When neutral Cu at an interstitial site in Hg4Ag5P8Cl5 (C2/m, monoclinic) (44-atom host supercell, chemical potentials taken from the elemental phases) is calculated with mBEEF (remark: doubtful: it includes the strain energy of another functional's geometry), the energy of formation is 1.2 eV. When Ge replacing O (site 1 of 2) in SZO (Pnma, orthorhombic) (1 of 24 replaced) is calculated with DFT-HSE06, the lattice parameter a is 5.806 angstrom, the b-axis length is 8.592 angstrom, the lattice parameter c is 5.790 angstrom, the avg. dopant–NN distance (2 neighbors) is 2.566 angstrom and the atomic volume change ΔΩ/Ω_0 is 4.733 %. We ran DFT-PBEsol on ordered Sb2Se0.5Te2.5 (Imm2, orthorhombic) and found that its near-Fermi-level density of states (DOS, window half-width ≈ 0.4 eV) is 0.578 states/eV per atom. We ran PET-OMat-S (machine-learned potential) on Bi replacing Se (site 1 of 3) in Ag3PSe4 (Pmn21, orthorhombic) (1 of 16 replaced) and found that its substitutional energy is 1.1 eV. We ran BLYP on NiGaSn2O6 (R3) and found that its total magnetic moment per atom is 0.1 μ_B/atom. When a neutral H vacancy in Rb2ZnAsH (P21/m) (30-atom cell) is calculated with r2SCAN0 (remark: doubtful), the calculated maximum bandgap in the neighbourhood of the Fermi energy is 1.699 eV. We ran SCAN+rVV10 on a (101)-oriented surface of Ir5MoV4 (P4/mmm, tetragonal) (10.8 Å thin film) and found that its work function φ is 4.6 eV. When a (11-20)-oriented surface of lanthanum lutetium oxide (P3m1, trigonal) (5.6 Å thin film) is calculated with DFT-PBEsol, the γ_surf is 1.3 J m⁻². When a neutral N antisite on the C site (site 1 of 4) in NbHf6C4N3 (Cm, monoclinic) (calculated in a cell of 42 atoms) is calculated with DFT-PBEsol, the mean outward relaxation of the nearest neighbours around the defect is 0.013 angstrom and the greatest distance moved by any host atom is 0.035 angstrom. When As replacing Se (next to 3 Li, 2 Mn and 1 Sc) in MnScLi2Se4 (P2/m, monoclinic) (1 of 16 replaced) is calculated with DFT-PBEsol, the substitutional energy is 1.4 eV. We ran rSCAN on AgSc3Cd2 (P4/mmm, tetragonal) and found that its near-Fermi-level density of states (DOS, window half-width ≈ 0.4 eV) is 0.870 states/eV per atom. When a (001)-oriented surface of SnSrRb2Te4 (I-42m, tetragonal) (11.9 Å thin film) is calculated with DFT-PBEsol, the E_vac − E_CBM is 4.2 eV. When a neutral Rh antisite on the Sn site in Sn2Rh3Y (P6mm, hexagonal) (36-atom host supercell, chemical potentials taken from the elemental phases) is calculated with PET-MAD-S 1.6 (machine-learned potential), the energy of formation is 1.9 eV. When an isolated sheet of Sc4C2F3 (P-3m1, trigonal) (2L) is calculated with BEEF-vdW, the near-Fermi-level density of states (DOS, window half-width ≈ 0.2 eV) is 0.322 states/eV per atom. We ran DFT-r2SCAN on InSrP (P3m1, trigonal) and found that its lattice parameter a is 4.190 angstrom and its lattice parameter c is 5.637 angstrom. When Sc3As2Se (C2/c, monoclinic) is calculated with DFT-r2SCAN, the near-Fermi-level density of states (DOS, window half-width ≈ 0.4 eV) is 0.336 states/eV per atom.